With r2SCAN, we obtain for PdGa5 (I4/mcm) a ρ_a(300 K) of 40 μΩ-cm and a resistivity parallel to c at 300 K of 12 μΩ-cm.
With r²SCAN and r²SCAN+rVV10, we obtain for TbAgTe2 (P-42_1m) an electronic dielectric constant of 9.96, a vibrational part of the static dielectric constant of 7.87, a refractive index of 3.16, a birefringence δ of 0.135, a R (below E_g) of 0.269 and an electronic polarizability α_e of 21.0 Å³ per formula unit.
With r2SCAN, we obtain for CAS2 (P2_1) (remark: signs depend on the cell's orientation) a second-order non-linear optical coefficient d23 of 0.11 pm/V, a second-order non-linear optical coefficient d16 of -0.10 pm/V, a second-order non-linear optical coefficient d22 of -0.06 pm/V and a second-order non-linear optical coefficient d14 of 0.02 pm/V.
Calculations on Cu2HgGeSeS3 (Cm) (T = 300 K) with r2SCAN yield a phononic part of the thermal conductivity for heat flow along the crystallographic a axis of 1.8 W/m·K, a lattice contribution to the b-axis thermal conductivity of 1.8 W/m·K and a lattice part of the thermal conductivity along c of 1.3 W/m·K.